Computed values

We ran r2SCAN on the 10 O atoms (those within 4 Å of the defect) at an O vacancy (charge +2; the missing O was bonded to 1 In, 1 Ga and 1 Zn; nearest metals In at 2.3 Å, Zn at 2.4 Å, Ga at 2.8 Å, In at 3.1 Å and Ga at 3.4 Å) in amorphous InGaZnO4 of low density (5.24 g/cm³) (remark: not checked against measurements; a learned potential made the glass; without the cell's charged background, about 0.2 eV higher per unit of positive charge) and found that its average defect-induced change in the initial-state O 1s binding energy of the same atoms is 0.46 eV.